Computed values

crystal, space group, case, theory, remark, result
gas-phase ion-pair formation e⁻ + Hf(OMe) → Hf⁺ + OCH3⁻ + e⁻, -, -, B2GP-PLYP-D3(BJ)//ωB97X-D3(BJ), not checked against measurements; an atom's spin-orbit lowering may be too small, thermochemical threshold energy at 0 K 10.30 eV
La3Ni4Si4, Immm, "relaxed using the r2SCAN functional, a the shortest axis and c the longest", DFT-r2SCAN, -, ballistic conductance per area (across the (111) plane) 0.511 ×10¹⁵ S/m²
"AlH(N,N'-dimethylacetamidinate) adsorbed on Ir(111)", -, "Me-amd: N,N'-dimethylacetamidinate", optB88-vdW//rev-vdW-DF2, the same calculation in rev-vdW-DF2 missed its lab check; a bond is so stretched that an adsorbate may be little more than its pieces, "formation energy (against Al(s), CH4(g), NH3(g) and H2(g)) 0.22 eV"
aluminum, Fm-3m, "free-standing 1.51 nm diameter [100] nanowire, 45 atoms per unit cell, T = 300 K, transport along the wire axis, projected onto atomic spheres", DFT-r2SCAN, -, share of the ballistic conductance (on the undercoordinated atoms) 57.0 %
clean (110) surface of tungsten, -, "surface W atom (bonded to 10 W, and to F of the adsorbate; level with the adsorbate-free surface's top heavy atom; one of 8 alike) beside reacted MoF6 (split into F4Mo (on W) and 2 × F (on W)), θ = 0.88 nm⁻²", r2SCAN+rVV10, other products may be lower, shortest bond length W-W 2.69 Å; longest bond length W-W 3.26 Å; bond length W-F (to the adsorbate) 2.08 Å
(0001) face of bare ruthenium, -, "ordered monolayer of the phosphonic acid C11H25O3P (R-PO(OH)2 → RPO3H* + ½ H2, R = undecyl), 3.97 molecules per square nanometre, with 1 in the computational cell", optB88-vdW on rev-vdW-DF2 geometries, not checked against measurements; noisy by about 0.05 eV, work function of the uncoated surface 5.32 eV
the gas-phase dissociative electron attachment e⁻ + MoSCl3 → MoSCl2⁻ + Cl, -, -, ωB97M-V//ωB97X-D3(BJ), not checked against measurements, thermochemical threshold energy at 0 K 0.71 eV
amorphous In-Ga-Zn oxide (In:Ga:Zn = 1:4:1), -, "Zn atom (bonded to 4 O; 3.84 Å from the defect) at an O vacancy holding one H (charge -1; as H on metal; the missing O was bonded to 1 In and 2 Ga; nearest metals Ga at 1.5 Å, In at 1.6 Å, Ga at 2.3 Å, Ga at 3.3 Å and Zn at 3.6 Å)", HSE06 on r2SCAN geometries, "such values missed their lab check; a learned potential made the glass; metals trap two of the electrons, and in HSE06 such forms are almost never as stable as charge +1", quadrupole coupling C_Q of ⁶⁷Zn 30.1 MHz
gas-phase dissociative ionization e⁻ + triaz → (CH3)2CHNNN + iPr⁺ + 2 e⁻, -, "parent molecule: the neutral radical of the 1,3-diisopropyltriazenido ligand", ωB97M-V//ωB97X-D3(BJ), not checked against measurements, thermochemical threshold energy at 0 K 7.94 eV
zinc-blende GaP, F-43m, "C on P's site, charge -1, no free-carrier scattering", r2SCAN + T-matrix and Boltzmann transport, this method missed its lab check on dopants that give free carriers; the defect's scattering is probably a little low, lattice thermal conductivity at 300 K (1e17 defects/cm³) 104 W/(m K); lattice thermal conductivity at 300 K (1e18 defects/cm³) 103 W/(m K); lattice thermal conductivity at 300 K (1e19 defects/cm³) 100 W/(m K); lattice thermal conductivity at 300 K (1e20 defects/cm³) 79.5 W/(m K); lattice thermal conductivity at 300 K (1e21 defects/cm³) 39.7 W/(m K)
WF6 + BH3 → WHF5 + BH2F (gas-phase ligand exchange), -, -, ωB97M-V//ωB97X-D3(BJ), not checked against measurements, reaction enthalpy at 298 K 20.1 kJ/mol; Gibbs energy of reaction at 100 °C and 1 bar 1.3 kJ/mol; Gibbs energy of reaction at 200 °C and 1 bar -3.0 kJ/mol; Gibbs energy of reaction at 300 °C and 1 bar -7.2 kJ/mol; Gibbs energy of reaction at 400 °C and 1 bar -11.2 kJ/mol
OH-terminated amorphous SiO2 (4.1 OH nm⁻²), -, "reaction [C6H5N]H* + MoO2Cl2 → [C6H5N]MoO2Cl* + HCl at a full inhibitor layer of aniline (bound by aniline + OH* → C6H6N* + H2O; 3.4 per nm²), A = 1.45 nm², P = 10 Pa", transition-state theory on rev-vdW-DF2//r2SCAN+rVV10, not checked against measurements; one patch of a glass that a learned potential made; the slab has a lower form; with estimated vibrations, "log10 of the net rate per site in s⁻¹, ignoring competing reactions (250 °C) -13.1; log10 of the net rate per site in s⁻¹, ignoring competing reactions (400 °C) -10.3; log10 of the net rate per site in s⁻¹, ignoring competing reactions (550 °C) -8.4"
Al0.25Ga0.75N(000-1):H, -, "reaction Mg(C5H5)2(g) + H* → MgC5H5* + C5H6(g) (exchange with a surface group; the molecule's C atom bonds to the surface group's H atom, and the rest of the molecule stays on the surface) at a surface N atom, θ_H = 0.75 ML, cell area 1.04 nm²", rev-vdW-DF2//r2SCAN+rVV10, not checked against measurements; crowded by its periodic images; one random arrangement of the alloy, activation barrier (from an intermediate) 1.30 eV; transition-state energy (relative to the separated reactants) 0.39 eV; reverse barrier (from an intermediate) 0.61 eV
Si(001)/Si4O5N2 interface, -, "Si dangling bond (backed by three Si, a centre of the Pb family) with added S near the interface, at a depth of 0.9 Å in the Si from interface 1", HISS, "one site in one model; the site was built around H, so may be tight; a lower structure may be missing; the passivant also bonds to other atoms; a nearby site is lower; a lower state of another sort isn't counted; not checked against measurements", binding energy (positive if bound) relative to a free S atom (charge 0 before and after) 2.22 eV
O at an interstitial site in amorphous In-Zn oxide (In:Zn = 1:3 at. ratio), -, "at a site where it rests at charge 0 as a peroxide ion, with O bonded to Zn at 1.98 Å, In at 2.18 Å, and O bonded to Zn at 1.94 Å, Zn at 2.08 Å, In at 2.27 Å", DFT-HSE06, "a learned potential made the glass; not checked against measurements, and a related check on crystals missed; the RPA puts such levels lower in energy; one site in one model; includes a lasting rearrangement of the glass", transition level below conduction band (0/-2) 0.68 eV
CaPd2Si2, I4/mmm, r2SCAN structure, PBEsol + Boltzmann transport with a constant mean free path, the same calculation in r2SCAN missed its lab check; a component's sign depends on the scattering that is assumed, ordinary weak-field Hall coefficient at 295 K (negative if electron-like) (field along a) 0.299 ×10⁻¹⁰ m³/C; ordinary weak-field Hall coefficient at 295 K (negative if electron-like) (field along c) 0.669 ×10⁻¹⁰ m³/C; ordinary weak-field Hall coefficient at 295 K (negative if electron-like) (averaged over directions) 0.423 ×10⁻¹⁰ m³/C
the gas-phase dissociation As(NMe2)3⁺ → As(NMe2)2⁺ + NMe2, -, -, ωB97M-V//ωB97X-D3(BJ), not checked against measurements, dissociation energy at 0 K 1.02 eV
Al6 cluster on Mo(110), -, lowest in energy among the flat-lying isomers, r2SCAN+rVV10, -, shortest Al-Al distance within the cluster 2.68 Å; shortest distance to a surface Mo atom 2.61 Å; net Bader charge on the cluster 2.34 e; net Hirshfeld spin moment on the cluster 0.0 μB; adhesion energy against the free cluster frozen in this shape (positive if bound) 16.34 eV
Fe_Ti–V_O defect complex at the 180° (100) domain wall in tetragonal PbTiO3, -, "with a and b clamped to SrTiO3, charge +1, defect at (0.5, 0.5, 0.5) and (0.5, 0.5, 0) of the non-polar parent's cell, one defect per 65 Å² of wall", LDA on r2SCAN+rVV10 geometries, "not checked against measurements; the defect partly reverses its neighbours; uncorrected for its images' field, which can attract the wall", binding energy to the wall (positive if they attract) 0.190 eV; size of its energy difference between the two domains 0.104 eV
the gas-phase protolysis Zn(CH3)2 + N2H4 → Zn(NH2NH)(CH3) + CH4, -, -, transition-state theory with Eckart tunneling on CCSD(T)//ωB97X-D3(BJ), "the same calculation in ωB97M-V missed its lab check on rates; its basis overbinds saddles with such heavy atoms, so the barrier is probably too low", "log10 of the rate constant in cm³ molecule⁻¹ s⁻¹ (100 °C, high-pressure limit) -26.3; log10 of the rate constant in cm³ molecule⁻¹ s⁻¹ (200 °C, high-pressure limit) -23.7; log10 of the rate constant in cm³ molecule⁻¹ s⁻¹ (300 °C, high-pressure limit) -21.9; log10 of the rate constant in cm³ molecule⁻¹ s⁻¹ (400 °C, high-pressure limit) -20.5"
"yttrium-doped HfO2 in the polar Pca2_1 phase, Y on 6.25% of cation sites with compensating V_O on 1.56% of O sites", -, "(001) thin film under -1% biaxial strain, one quasirandom Hf30Y2O63 supercell", r2SCAN+rVV10, -, mean Bader charge of Y 2.23 e; mean Bader charge of Hf 2.72 e; mean Bader charge of O -1.37 e
Si dangling bond with three C back bonds near the interface of SiO2 on 4H-SiC{0001} polar faces, -, "0.8 Å into the 4H-SiC from interface 1, the Si face, (0001), of 4H-SiC against SiO2, total charge 0, reaction: Si• + H2 → Si-H + H", DFT-r2SCAN, "one path at one site in one model; the released atom ends up bonded, not free; the same calculation in HSE06 missed its lab check", energy of the initial state relative to the neutral dangling bond alone and H2 in the gas 0.06 eV; energy of the transition state relative to the neutral dangling bond alone and H2 in the gas 0.93 eV; energy of the final state relative to the neutral dangling bond alone and H2 in the gas -1.15 eV; reaction energy from separated reactants to separated products 1.03 eV
aqueous half-reaction [MoO2F3(H2O)]⁻ + e⁻ ⇌ [MoOF3(OH)2]²⁻, -, -, LC-ωPBE-D3(BJ)/SMD//B3LYP-D4 with no outer waters and a literature proton hydration energy, the same calculation in ωB97M-V/SMD missed its lab check; the method's mean absolute error on like measurements is 0.44 V, standard reduction potential vs SHE -0.33 V
CsCl-type MgTl, -, r²SCAN geometry, HSE06 + Boltzmann transport with a constant relaxation time, the same calculation in r2SCAN missed its lab check on Hall coefficients for a constant mean free path, ordinary weak-field Hall coefficient at 295 K (negative if electron-like) -0.425 ×10⁻¹⁰ m³/C
bare Pt(111), -, "inhibitor layer of ethanol (bound by EtOH → C2H5O* + ½ H2), 1.67 nm² cell", r2SCAN+rVV10, this method missed its lab check on layers' densities and losses, reaction energy per added molecule (from 0 to 0.6 per nm²) -0.68 eV; reaction energy per added molecule (from 0.6 to 1.2 per nm²) -0.78 eV; reaction energy per added molecule (from 1.2 to 1.8 per nm²) -0.81 eV; reaction energy per added molecule (from 1.8 to 2.4 per nm²) -0.56 eV; reaction energy per added molecule (from 2.4 to 3 per nm²) -0.63 eV; reaction energy per added molecule (from 3 to 3.6 per nm²) -0.72 eV
RuAl, Pm-3m, "B trapped at a vacancy of Ru, B next to 7 Ru and 1 Al, one Al atom moved from its own site to a site of Ru, including the vacancy's formation, B taken from α-rhombohedral B, removed Ru referred to the pure element", PBEsol on rescaled r2SCAN geometries, not checked against measurements, solution energy (without zero-point energy) 1.78 eV
CF3C(O)2CHC(O)CFO(ads) on Cu(111), -, -, RPBE//rev-vdW-DF2, the same calculation in rev-vdW-DF2 missed its lab check, "formation energy (against H2O(g), CH4(g), HF(g) and H2(g)) 13.29 eV"
unpassivated germanium (100) in the p(2×2) tilted-dimer structure, -, "Hf atom (bonded to 4 Cl, and to Ge of the surface) of intact adsorbed HfCl4, θ = 0.78 nm⁻²", r2SCAN on r2SCAN+rVV10 geometries, -, Bader charge of Hf (ground state) 2.20 e
seventh transition state in the aqueous cleavage of the Si-N bond of Si(NH2)2F-NHSiH3 (a cluster model of silicon nitride) by acetic acid, -, "3 further explicit waters, etchant at 1 mol/L, associative path; at this point: Si-N breaks", B3LYP-D4/C-PCM, -, Si-N distance (bond to the leaving group) 2.704 Å; magnitude of the imaginary frequency 88 cm-1
amorphous InGaZnO4 with a low mass density of 5.24 g cm⁻³, -, "10 O atoms (those within 4 Å of the defect) at interstitial H (charge -1; as H on metal; nearest metals Ga at 1.6 Å, Zn at 1.7 Å, In at 3.3 Å, Ga at 3.4 Å and In at 3.4 Å)", DFT-r2SCAN, "not checked against measurements; a learned potential made the glass; usually not the lowest form at this charge; without the cell's charged background, about 0.2 eV higher per unit of positive charge", mean initial-state O 1s binding-energy shift (relative to the same atoms without the defect) -0.09 eV
N(O) substitutional point defect at the 180° domain wall with (100) wall plane in FE orthorhombic Pca2_1 HfO2, -, "tetragonal order parameter of equal sign on both sides, polar layers in registry, charge q = -1, defect at (0.25, 0.25, 0.25) referred to the nonpolar parent cell, O site (CN 4), 51 Å² of wall per defect, wall moves by O shifting within its tetrahedral cation cage", HSE06 on r2SCAN+rVV10 geometries, not checked against measurements; depends on the cell's width, barrier for the same area of wall without the defect 0.337 eV
isolated neutral P–Hg atom pair, -, "lowest-lying state found, classical elastic scattering, repulsive part of the interaction, vs. relative kinetic energy", scalar-relativistic LDA, not checked against measurements, momentum-transfer cross section (at 100 eV) 4.12 Å²; momentum-transfer cross section (at 300 eV) 2.59 Å²; momentum-transfer cross section (at 1000 eV) 1.39 Å²; momentum-transfer cross section (at 3000 eV) 0.704 Å²